Formula, Case, Method, Remark, Harmonic wavenumber [cm-1]
hafnon (HfSiO4), "complex of Si-site B and a vacancy on the O sublattice (B_Si–V_O), charge +1, Cs symmetry, local vibrational mode: the 2nd highest of 3", HSE06 at r2SCAN's lattice, "its lab check passed, but had no case like this; may lie within the host's longitudinal optical band", 1178